Computed values

Tl4Nb2S11 (P-1), on the r2SCAN+rVV10 structure
functional: r²SCAN with spin-orbit coupling
calculated band gap: 1.29 eV

Ni3Sn-type LaAl₃ (P6₃/mmc)
functional: BLYP
volume: 23.6 Å³ per atom